Simulation summary

Within PBE, Ba2SbTaO6 (Fm-3m, cubic) is found to have a theoretical energy gap of 1.85 eV.